Simulation summary

Sn on Ga's site with added H near the interface of amorphous SiO2 on amorphous InGaZnO4 (model 2), 6.3 Å into the amorphous InGaZnO4 from interface 1 by HISS (remark: one site in one model; not checked against measurements) => binding energy of H relative to a free H atom (positive if bound), Fermi level at the VBM of amorphous InGaZnO4 6.38 eV, energy gain on capture of a free H atom (positive if bound), Fermi level at the centre of the a-InGaZnO4 gap 4.61 eV, binding energy with respect to atomic H (positive = exothermic binding) at EF = EC of amorphous InGaZnO4 2.83 eV